Task: estimate the harmonic transition-state theory on RPBE//rev-vdW-DF2 result for the reaction cyclo[C(C(CH2)(CH3))CHCHC(CH3)(O)CHCH]* + O* → cyclo[C(C(CH)(CH3))CHCHC(CH3)(O)CHCH]* + OH* on Ru(10-11).
Answer: 200 °C forward rate constant per site at unit coverages, log10(k/s⁻¹) -2.3, 300 °C forward rate constant per site at unit coverages, log10(k/s⁻¹) 0.5, 400 °C forward rate constant per site at unit coverages, log10(k/s⁻¹) 2.4 and log10 of the reverse rate constant in s⁻¹ at 300 °C, per site at unit coverages 5.0

Q: What does harmonic transition-state theory on optB88-vdW//rev-vdW-DF2 give for the reaction MoCp(CO)2(NO)* + O* → MoCp(CO)(NO)* + CO2* on Mo(110) (remark: the same calculation in rev-vdW-DF2 missed its lab check on barriers; only an estimate, as no saddle converged)?
A: The 200 °C forward rate constant per site at unit coverages, log10(k/s⁻¹) is -10.1, the 300 °C forward rate constant per site at unit coverages, log10(k/s⁻¹) is -6.0, the 400 °C forward rate constant per site at unit coverages, log10(k/s⁻¹) is -3.0 and the log10 of the reverse rate constant in s⁻¹ at 300 °C, per site at unit coverages is 6.4.